First-principles data

We ran hybrid DFT (HSE06) on substitutional Na on the Zn site complexed with substitutional Ag on the Zn site in wurtzite ZnO (charge 0, spin 1, about Cs symmetry, nucleus: Na with 4 O at 2.17 to 2.24 Å, part of the defect, 3.2 Å from the atom with the most spin) (remark: the isotropic part lacks core polarization) and found that its smallest-magnitude principal value of the ²³Na hyperfine tensor is -0.41 MHz, its A(²³Na) principal component of intermediate magnitude is -1.80 MHz and its principal ²³Na hyperfine coupling constant (largest in magnitude) is -2.32 MHz.